Computed values

| Formula | System | Theory | Remark | ¹¹⁵In NMR quadrupolar coupling parameter C_Q [MHz] |
|---|---|---|---|---|
| low-density non-crystalline InGaZnO4 (mass density 5.53 g/cm³) | In atom (bonded to 5 O; 3.69 Å from the defect) at interstitial H (charge +1; as a hydroxyl; nearest metals In at 2.6 Å, In at 2.6 Å, Zn at 2.8 Å, Ga at 3.0 Å and Ga at 3.0 Å) | HSE06 on r²SCAN geometries | such values missed their lab check, which had only other elements; a learned potential made the glass; the sign means little, as η is near 1 | -269 |